DFT results

Calculations on O on Si's site in diamond cubic Si (Fd-3m) (net spin 1 μB at charge +1 and 0 μB at charge 0) with r²SCAN (remark: it has rearranged away from the named sites; a lower electronic state was found; one charge would lose its carrier to a band; such values missed their lab check) yield an effective vibrational quantum ħΩ at charge +1 along the generalized coordinate Q between charge states +1 and 0 of 16 meV, a lattice relaxation energy in charge state 0, starting from the relaxed structure of charge state +1 of 0.24 eV, a HR factor, q = 0, starting at the q = +1 geometry of 22, an effective vibrational quantum ħΩ at charge 0 along the generalized coordinate Q between charge states +1 and 0 of 11 meV and a luminescence band width at 0 K for capture of an electron by the defect with charge +1 of 0.09 eV.